At the DFT-r2SCAN level, La4Co (I41/amd) shows a minimum lanthanum–cobalt bond distance d_min of 2.60 angstrom.

According to r2SCAN+U, AgZnNiF6 (No. 15) has an elastic modulus c46 of -7.3 GPa.